crystal & symmetry & system & method & remark & result \\
\hline
monoclinic ZrO2 & P21/c & Be on Zr's site, charge -1, spin 1/2, about C1 symmetry, nucleus: Zr with 7 O at 2.05 to 2.21 Å, 2.2 Å from the atom with the most spin & DD-PBE0 on HSE06 geometries & this charge is never the stable one; the isotropic part is numerically unsure by about 3 MHz; the isotropic part lacks core polarization & ⁹¹Zr isotropic hyperfine coupling constant 13.3 MHz \\
amorphous In-Zn mixed oxide with a molar In-to-Zn ratio of 1:5 & - & Zn atom (bonded to 4 O at 1.88 to 2.17 Å) (the lower in coupling of 2 such), defect-free, quenched sample 4 & HSE06 on r2SCAN geometries & such values missed their lab check; a learned potential made the glass & ⁶⁷Zn quadrupole coupling constant (C_Q) -38.7 MHz \\
hydroxylated m-HfO$_2$($\bar{1}$11) with 2.3 terminal OH, 2.3 bridging OH and 2.3 H$_2$O per nm² & - & surface O atom (bonded to Hf, and to Si of the adsorbate; accepting an H bond from O; 0.3 Å below the adsorbate-free surface's top heavy atom) beside the adsorbed product of the step O-H* + SiH2(NEt2)2 → O-SiH2(NEt2)* + HNEt2, coverage 0.76 per nm² & PBEsol ΔSCF on r2SCAN+rVV10 geometries & its lab check passed, but had no case like this; the product may have lower forms & BE(O 1s) relative to E$_{vac}$ of the surface prior to adsorption (single-line experimental calibration) 535.63 eV; O 1s chemical shift referenced to the substrate's own O 1s line 0.75 eV \\
HCOO adsorbed on Ir(111) with an Cl precoverage of 7.8 nm⁻² & - & 1.03 nm² cell & optB88-vdW//rev-vdW-DF2 & the same calculation in rev-vdW-DF2 missed its lab check on clean surfaces; the search may have missed a lower arrangement of the layer & E$_f$ [H$_2$O(g)/CH$_4$(g)/H$_2$(g) reference] 1.81 eV; weakening of adsorption relative to the clean surface (positive if weaker) 0.82 eV \\
gas-phase dissociative ionization e⁻ + SeMe(OSiMe3) → Se(OSiMe3)⁺ + CH3 + 2 e⁻ & - & - & PBE0-D3(BJ)//ωB97X-D3(BJ) & not checked against measurements & E$_{th}$ (thermochemical, 0 K) 10.50 eV \\
Cl:Si(001)-2×1 & - & band of the Ge-Si stretch of Si bonded to three Cl and Ge (mixed with the symmetric Si-Cl stretch of Cl bonded to Si; skeletal bend at Si bonded to three Cl and Ge; one mode per cell) at the reacting site after the step SiCl2(g) + Cl* → SiCl3* (at a surface Ge atom next to Si), 2.4 nm² cell & rev-vdW-DF2 & not checked against measurements; the product may have lower forms & per-cell infrared absorption intensity for light polarized normal to the surface 0.2 km/mol \\
α-cristobalite SiO2(101) with 4.9 single silanols per nm² & - & band of the Si-O stretch of OH bonded to Hf and Si (one mode per cell) at the reacting site before the step O-HfCl3* + O → O-HfOCl2* + Cl (earlier: HfCl4 binds at O-H and loses Cl as HCl), 1.6 nm² cell & PBEsol & not checked against measurements; less sure, as it couples to atoms that were held & per-cell infrared absorption intensity for light polarized normal to the surface 26 km/mol \\
a-InGaZnO$_4$ (6.9 OH/nm²) & - & F atom (bonded to In of the surface; F-surface In 2.09 Å) of reacted ClF3 (split into ClF2O (with O from the slab, on In) and F (on In)), coverage 0.86 per nm² & r2SCAN ΔSCF on r2SCAN+rVV10 geometries & not checked against measurements; one small patch, and a learned potential made the glass; the surface is metastable, as it has a lower form; other products may be lower & ΔBE F 1s vs. gaseous ClF$_3$ reference averaged over 3 F atoms bonded to Cl -5.39 eV; initial-state F 1s core-level shift vs. F bonded to Cl in gas-phase ClF$_3$, averaged over 3 such atoms -4.15 eV; CLS_FS of F 1s with respect to F bonded to Cl in gaseous ClF$_3$, a mean over 3 such atoms -1.24 eV \\
orthorhombic MoN & Pnma, orthorhombic & substitutional Sn impurity at the Mo site (Sn$_{\mathrm{Mo}}$) & optB86b-vdW on r2SCAN geometries & not checked against measurements; the perfect host can distort, which makes this less sure & solution energy of Sn relative to bulk Sn and bulk Mo 4.23 eV \\
isolated slab with 8 metal-atom layers built from bulk ferroelectric Pca21 Hf$_{0.5}$Zr$_{0.5}$O$_2$ in the (101) orientation & - & polar axis c, Hf and Zr in alternate planes, with 3 H2O taken up on each face per 37 Å² cell & r2SCAN on r2SCAN+rVV10 geometries & not checked against measurements; it may have no barrier to the lower form; sensitive to the arrangement of H; only metastable & E$_{vac}$(P+ face) − E$_{vac}$(P− face) -2.56 eV \\
(N, F) co-doped SrZrO$_3$ perovskite (1 N and 1 F on O sites per 8 f.u.) & - & lowest arrangement found, stress-free, space group P1, pseudocubic axes a ≤ b ≤ c & PBEsol & not checked against measurements & unit-cell edge length a 4.078 angstrom; unit-cell edge length b 4.087 angstrom; c 4.128 angstrom; V$_f$.u. 68.79 Å3; average bond angle at the anions bridging octahedra 154.7 °; maximum deviation of the cell angles from 90° 0.6 ° \\
(Ga, Y)-codoped w-AlN with Ga on 4.17% and Y on 4.17% of cation sites & - & stress-free, one quasi-random Al44Ga2Y2N48 cell, uniform polarization reversal through the layered hexagonal structure & r2SCAN+rVV10 & not checked against measurements & energy barrier to polarisation reversal, ΔE$_b$ 237.1 meV per formula unit; end-point energy difference of the switching path (final minus initial) at fixed dopant arrangement 0.8 meV per formula unit \\